Within PBEsol, tetragonal CdBeSSe in P-4m2 is found to have an elastic constant C13 of 57.78 GPa, an elastic constant C33 of 109.0 GPa, an elastic constant C44 of 36.42 GPa, a Poisson's ratio (Hill average) of 0.316, a longitudinal speed of sound in a polycrystal of 4.787 km/s and a transverse speed of sound in a polycrystal of 2.484 km/s. Within LDA, In3SeS in P2/m is found to have a formation energy of -0.4 eV/atom.